Formula; Space group; Case; Method; Remark; Result
monoclinic Cu2HfSe3; P2_1/m; -; rVV10; -; calculated VBM–CBM gap 0.37 eV
ScMoO4F; C2/m; (001) surface, 14.8 Å film; r2SCAN meta-GGA; -; surface energy 0.45 J/m²
orthorhombic MgLaNO; Pmc2_1; neutral O vacancy defect, 32-atom host supercell; vdW-DF2; -; "calculated largest gap near E_F 0.725 eV; calculated ε(lowest unoccupied) − ε(highest occupied) 0.725 eV"
La3Ga3Al; P-1; Sr substituting for La (next to 4 Al and 7 Ga), 1 in 12; r2SCAN meta-GGA; doubtful: the cells may differ in a second way, such as a distortion that only some of them made, so their differences needn't come from the stated change; mean density of states in a window of roughly ±0.4 eV centred on E_F 0.694 states/eV per atom
rhombohedral HfV2MoO6; R3; substitutional Ta on the vanadium site (site 1 of 2), substituted fraction x = 1/8; r²SCAN-L; doubtful; substitutional energy -2.94 eV
NiPt; C2/m; Zn substituting for Ni (next to 4 Ni and 8 Pt), 1 in 16; HSE06 hybrid DFT; doubtful: the cells may be in different spin or electronic states, so their differences needn't come from the stated change; "mean density of states in a window of roughly ±0.4 eV centred on E_F 0.324 states/eV per atom; spin polarization near E_F -19.15 %; total magnetization of the cell 18.41 Bohr magnetons; highest spin moment of any atom 1.316 Bohr magnetons"
In4N2AsSb; Pmm2; neutral Sb vacancy, 32-atom cell; OFR2; -; mean density of states in a window of roughly ±0.4 eV centred on E_F 0.235 states/eV per atom
tetragonal UBi2; P4/nmm; substitutional Mg on the Bi site (5-fold site), x_Mg = 6.25%; DFT (PBEsol); not the ground state; "mean density of states in a window of roughly ±0.4 eV centred on E_F 2.402 states/eV per atom; spin polarization near E_F 78.43 %; total magnetization of the cell 17.83 Bohr magnetons; highest spin moment of any atom 2.171 Bohr magnetons"
(110) tetragonal Cs4CrTe4 surface; I-42m; film thickness 15.9 Å; DFT (PBEsol); -; calculated VBM–CBM gap 0.42 eV
(11-20) hexagonal Y2SnC surface; P6_3/mmc; film thickness 3.6 Å; HSE06 hybrid DFT; doubtful: it includes the strain energy of another functional's geometry; surface energy 1.00 J/m²
(111) cubic TaH2 surface; Fm-3m; film thickness 15.6 Å; DFT-LDA; -; work function Φ 4.39 eV
monoclinic RhCo; P2/m; -; PET-OMat-S (machine-learned potential); -; ΔH_f 0.06 eV atom⁻¹
monoclinic Pb4Cd3TeS2Se4; Cm; -; r2SCAN meta-GGA; -; directional harmonic mean hole mass ⟨1/m_h*⟩⁻¹ 0.310 m0
BaMgAgGe2; I-4m2; -; HSE06 hybrid DFT; -; mean density of states in a window of roughly ±0.4 eV centred on E_F 0.240 states/eV per atom
(110) monoclinic CuI2Br surface; P2_1/m; film thickness 11.2 Å; PET-MAD-S 1.6 (machine-learned potential); -; surface energy 0.14 J/m²
rhombohedral ordered Mg0.25Hg0.25Zn0.5S; R3m; -; r2SCAN meta-GGA; -; "cell parameter a 3.940 Å; unit cell dimension c 38.99 Å"
triclinic SnSi5; P1; substitutional Ge on the Si site (site 8 of 10), substituted fraction x = 1/30; PET-OMAD-S (machine-learned potential); -; substitutional energy -0.01 eV
tetragonal AgAlSe2; P4_2/m; substitutional Si on the Al site, substituted fraction x = 1/8; r²SCAN+rVV10; -; substitutional energy 2.85 eV
rhombohedral Ti3Ni4; R-3; substitutional Na on the Ni site (14-fold site), substituted fraction x = 1/16; AM05; -; mean density of states in a window of roughly ±0.4 eV centred on E_F 0.980 states/eV per atom
monoclinic NiPd5C2; C2; -; r2SCAN meta-GGA; -; "mean density of states in a window of roughly ±0.4 eV centred on E_F 0.413 states/eV per atom; mixing energy relative to Ni3C and Pd3C in the R-3c structure 27.53 meV atom⁻¹"
cubic ordered Hg0.75Zn0.25S; P-43m; -; HSE06 hybrid DFT; -; "calculated largest gap near E_F 1.036 eV; calculated ε(lowest unoccupied) − ε(highest occupied) 1.036 eV"
orthorhombic Ti3Cu4Si4; Immm; -; SOGGA11; -; mean density of states in a window of roughly ±0.4 eV centred on E_F 0.586 states/eV per atom
trigonal CrSCl; P3m1; two-dimensional (2D) nanosheet, 1L nanosheet; HSE06 hybrid DFT; -; highest spin moment of any atom 3.016 Bohr magnetons
tetragonal ordered ZrIn0.5Al0.5; P4/mmm; -; PET-OMAD-S (machine-learned potential); -; "single-crystal elastic constant C44 81.54 GPa; ν (Hill average) 0.273; speed of sound (longitudinal, polycrystalline) 5.130 km s⁻¹; S-wave velocity of the polycrystalline material 2.868 km s⁻¹; Debye temperature from elastic wave velocities 350.3 K"